Simulation summary

DFT-r2SCAN run on cubic yttrium oxide (Ia3̄), complex of a substitutional Ge impurity at the Y site and a substitutional N impurity at the O site (GeY–NO), charge -2, on the Y site with 6 O at 2.28 Å, atom: Y with 5 O at 2.18 to 2.38 Å and 1 N at 2.36 Å, 2.4 Å from the defect finished: Bader charge of Y (ground state) = 2.17 e, change in the Bader charge of Y (from the perfect crystal) = -0.03 e